Calculated properties

* tetragonal AlGa₃Co₄ (space group P4/mmm, no. 123): r2SCAN d ln μ/d ln V of the magnetic moment μ 2.87, B 185 GPa
* tetragonal AlMn₅Ta₄ (space group P4/mmm, no. 123): r2SCAN d ln μ/d ln V of the magnetic moment μ 1.08, B 186 GPa
* tetragonal MgLa₅ (space group P4/mmm, no. 123): r2SCAN d ln μ/d ln V of the magnetic moment μ 1.81, B 24.5 GPa
* cubic CuRh₂Fe (space group Fm3̄m, no. 225): r2SCAN d ln μ/d ln V of the magnetic moment μ 0.68, B 211 GPa